[LC-ωPBE] Si dangling bond (backed by two Si and one O) near the interface of SiO2 on Si(001) (model 3), 0.7 Å into the Si from interface 2, total charge 0, reaction: Si• + H2 → Si-H + H (remark: one path at one site in one model; the released atom ends up bonded, not free; the same calculation in HSE06 missed its lab check): energy of the initial state relative to the neutral dangling bond alone and H2 in the gas = 0.58 eV, energy of the transition state relative to the neutral dangling bond alone and H2 in the gas = 1.33 eV, energy of the final state relative to the neutral dangling bond alone and H2 in the gas = 0.58 eV, reaction energy from separated reactants to separated products = 1.09 eV
[HSE] C dangling bond (backed by three Si, a C adatom over a second-layer C) near the interface of SiO2 on the polar faces of 4H-SiC, 0.5 Å into the amorphous SiO2 from interface 1, the Si face, (0001), of 4H-SiC against SiO2, total charge 0, reaction: C• + H2 → C-H + H (remark: one path at one site in one model; the released atom ends up bonded, not free; this method missed its lab check): energy of the initial state relative to the neutral dangling bond alone and H2 in the gas = 0.11 eV, energy of the transition state relative to the neutral dangling bond alone and H2 in the gas = 0.65 eV, energy of the final state relative to the neutral dangling bond alone and H2 in the gas = -2.07 eV, reaction energy from separated reactants to separated products = -0.12 eV
[HSE] Ga DB backed by three N atoms near the GaN(11̄00)/SiO₂ interface, 0.7 Å into the GaN from interface 1, total charge 0, reaction: Ga• + H2 → Ga-H + H (remark: one path at one site in one model; not checked against measurements): energy of the initial state relative to the neutral dangling bond alone and H2 in the gas = 0.47 eV, reaction energy from separated reactants to separated products = 1.21 eV